r2SCAN+rVV10 run on bare Ir(111), O atom (bonded to C; one of 3 alike) of intact adsorbed Co(CO)3(NO), coverage 0.98 per nm² (remark: at best metastable, as a reacted form is lower) finished: bond length d(O-C) = 1.17 Å, height above the topmost non-hydrogen atom of the adsorbate-free surface = 3.0 Å
r2SCAN+rVV10 run on silanol-terminated SiO2 (α-cristobalite, (101) face) with 4.9 single ≡Si–OH sites per nm², O atom (in C2H6O3P; bonded to C and P; one of 2 alike) of the adsorbed product of the step O-H* + PO(OMe)3 → O-PO(OMe)2* + MeOH, coverage 0.61 per nm² (remark: the product may have lower forms) finished: bond length d(O-C) = 1.45 Å, bond length d(O-P) = 1.55 Å, height above the topmost non-hydrogen atom of the adsorbate-free surface = 2.4 Å